Computed values

With PBEsol, we obtain for the [011] step on the (100) surface of platinum (space group Fm-3m, no. 225) (obtained from the unreconstructed stepped (3 -1 1) surface with single-layer steps and 4.2 Å terraces) (remark: rough, as it depends on the slab's thickness; such dipoles came out smaller than the few measured ones) a dipole moment per step-edge period μ_step (positive for a work function decrease) of 0.044 D.